| crystal | space group | system | functional | remark | substitution energy E_sub [eV] |
|---|---|---|---|---|---|
| intermetallic Au6Ag | P4/mmm | Ag-site Zn (Zn_Ag), 1 out of 4 | AM05 | doubtful: it includes the strain energy of another functional's geometry | -0.41 |
| francium sodium thallium chloride Fr2NaTlCl6 | Fm-3m | Na-site Hg (Hg_Na), 1 out of 4 | PET-MAD-S 1.6+D3(BJ) (machine-learned potential) | - | 3.43 |
| mullite-type Bi2Al4O9 | - | O-site As (As_O) (site 3 of 4), 1 out of 18 | LAK | doubtful: it includes the strain energy of another functional's geometry | 8.35 |
| intermetallic HfRh4Zn2Al | P4/mmm | Rh-site Pt (Pt_Rh), 1 out of 16 | DFT (PBEsol) | - | -0.21 |
| W | - | substitutional Bi dopant (Bi_W), 1 out of 32 | PET-OMat-S (machine-learned potential) | - | 3.95 |
| zinc-blende CdS | - | Cd-site Ir (Ir_Cd), 1 out of 16 | SevenNet-0 (machine-learned potential) | - | 2.08 |
| Cu3Au-type Ni3Sn | - | Sn-site Zr (Zr_Sn), 1 out of 8 | r2SCAN+SOC | - | -1.09 |
| silver manganese telluride Ag4Mn3Te8 | R-3m | Mn-site Bi (Bi_Mn), 1 out of 6 | DFT (PBEsol) | - | 0.37 |
| ordered Ge0.125Si0.875 | R-3m | Si-site Sb (Sb_Si) (next to 6 Si), 1 out of 28 | DFT (r2SCAN) | - | 0.30 |
| ordered Si0.5Ge0.25Sn0.25 | Ama2 | Ge-site P (P_Ge), 1 out of 8 | r2SCAN+D3(BJ) | - | 0.39 |
| zirconium phosphide Zr7P4 | P-1 | P-site Se (Se_P) (site 4 of 4), 1 out of 16 | r2SCAN+D3(BJ) | - | 0.48 |
| Ga5Al3P6As2 | Cm | C substituting for P (site 4 of 6), 1 in 12 | DFT-LDA | doubtful: it includes the strain energy of another functional's geometry | 2.94 |
| intermetallic TiNb2Mo5 | I4/mmm | Ti-site Ta (Ta_Ti), 1 out of 4 | BEEF-vdW | doubtful: it includes the strain energy of another functional's geometry | -0.17 |
| LuPtAl | Pnma | Hf substituting for Lu, 1 in 8 | r2SCAN+SOC | doubtful: it includes the strain energy of another functional's geometry | 0.61 |
| stannite-type Cu2HgSiTe4 | - | Hg-site W (W_Hg), 1 out of 4 | SevenNet-l3i5+D3(BJ) (machine-learned potential) | - | 3.29 |
| AcAuAsH | P3m1 | Au-site Mg (Mg_Au), 1 out of 8 | hybrid DFT (HSE06) | doubtful: it includes the strain energy of another functional's geometry | 0.07 |
| trigonal Na3InCl6 | - | Cl-site S (S_Cl), 1 out of 24 | PET-OMat-S (machine-learned potential) | - | 2.96 |
| fluorite-type PtIn2 | - | Pt-site Co (Co_Pt), 1 out of 8 | DFT (r2SCAN) | - | 2.24 |
| ScAl2B3N6 | Cm | Al-site Zn (Zn_Al) (site 2 of 2), 1 out of 6 | PET-OMat-S+D3(BJ) (machine-learned potential) | - | 3.29 |
| rhodium zinc antimonide RhZnSb | F-43m | Sb-site Si (Si_Sb), 1 out of 8 | DFT-LDA | doubtful: it includes the strain energy of another functional's geometry | -0.06 |
| tantalum ruthenium silicide Ta2RuSi2 | C2/m | Ru-site Ag (Ag_Ru), 1 out of 6 | r2SCAN+D3(BJ)-ATM | - | 3.30 |
| Ga6N3P2As | C222 | P-site Si (Si_P), 1 out of 4 | DFT (r2SCAN) | - | 2.36 |
| calcium platinum gallium silicide Ca2Pt7GaSi3 | I-4m2 | Si-site As (As_Si) (5-fold site), 1 out of 6 | r2SCAN+SOC | doubtful: it includes the strain energy of another functional's geometry | 0.87 |
| AgSe3I | Pmna | Se-site Br (Br_Se) (3-fold site), 1 out of 24 | DFT (PBEsol) | doubtful | 0.65 |
| barium bismuth oxide BaBiO3 | P-1 | Bi-site Pb (Pb_Bi) (site 2 of 2), 1 out of 6 | vdW-DF2 | doubtful: it includes the strain energy of another functional's geometry | 0.67 |
| hafnium titanium niobium nitride HfTi2NbN4 | P4mm | Ti-site Sn (Sn_Ti) (site 1 of 2), 1 out of 8 | rev-vdW-DF2 | doubtful: it includes the strain energy of another functional's geometry | 7.44 |
| scandium gallium aluminum nitride Sc2GaAl3N6 | P4mm | Al-site Co (Co_Al) (site 3 of 3), 1 out of 12 | hybrid DFT (HSE06) | - | 3.01 |
| rubidium potassium bismuth iodide RbK2BiI6 | R3 | K-site Cs (Cs_K) (site 1 of 2), 1 out of 8 | vdW-DF3-opt2 | doubtful: it includes the strain energy of another functional's geometry | -0.17 |
| intermetallic MgWRh6 | P4/mmm | Mg-site Ca (Ca_Mg), 1 out of 4 | vdW-DF2 | doubtful: it includes the strain energy of another functional's geometry | 0.36 |
| In2BNP2 | P3m1 | Si substituting for B, 1 in 4 | optB88-vdW | doubtful: it includes the strain energy of another functional's geometry | -0.40 |
| TaNb2Ge6 | C222 | Hf substituting for Ta, 1 in 4 | hybrid DFT (HSE06) | - | -0.56 |
| intermetallic Zr4RhCo | I422 | Zr-site Hf (Hf_Zr), 1 out of 16 | DFT (r2SCAN) | - | -0.02 |